First-principles data

Experiment gives Ag2GeS4Zn (tetragonal) a density of 4.6799 g/cm³ (calculated from X-ray cell). With r²SCAN, we obtain for stannite-type Ag$_2$GeS$_4$Zn a density of 4.67 g/cm³, an energy above competing phases of 30 meV/atom and a cohesive energy of 3.32 eV/atom.